DFT results

Compound & Functional & Remark & r(C–Si) within the adsorbate [Å] & Longest intra-adsorbate Si-I bond length [Å] \\
\hline
SiI₂CH₂CHCH₂* on Co/Si-terminated CoSi₂(110) & rev-vdW-DF2 & some starts fell apart, so it may be short-lived & 1.89 & 2.78 \\